DFT results

TiVW2N4 (Amm2)
functional: r²SCAN+SOC
DOS within ~0.2 eV of EF: 0.288 states/eV per atom